First-principles data

Calculations on the reaction TaCpN* + H* → TaN* + CpH* on N-terminated ε-TaN(10-11) with rev-vdW-DF2 (remark: the saddle is only one stage's, and another may be higher; DFT didn't follow the whole path) yield a Ta-C bond length in the transition state (breaking bond) of 4.03 Å, a carbon-hydrogen distance in the activated complex (bond being formed) of 1.10 Å, a TS imaginary mode frequency with a frozen slab (absolute value) of 37 cm-1, a q_Bader(ads) at the TS of -0.46 e and a ZPVE correction to the forward barrier height of 0.04 eV.